Q: What does PBE give for NiPdGeSi [Pmc2$_{1}$, orthorhombic] ((001) biaxial strain, ε = +2%)?
A: The density of states within about 0.2 eV of the Fermi energy is 0.313 states/eV per atom, the E$_{strain}$ is 4.883 meV/atom and the half-trace of the in-plane stress tensor (compression negative) is 2.778 GPa.